DFT results

| Crystal | System | Method | Remark | C_Q(¹¹⁵In) [MHz] |
|---|---|---|---|---|
| amorphous In-Ga-Zn oxide (In:Ga:Zn = 4:1:1) | In atom (bonded to 5 O; to 6 O without the defect; 2.52 Å from the defect) at an O vacancy (charge 0; the missing O was bonded to 3 In; nearest metals In at 1.7 Å, In at 2.1 Å, In at 2.5 Å, In at 3.1 Å and In at 3.1 Å) | LAK on r2SCAN geometries | such values missed their lab check, which had only other elements; a learned potential made the glass; it may ionize in a larger cell | 99 |